Calculations on Si [C2/m] (+2.4% uniaxial strain along [100]) with DFT (PBEsol) yield a theoretical band gap of 0.21 eV. Experimentally, unstrained Si (cubic, Fd-3m) has a band gap of 1.12 eV (298 K).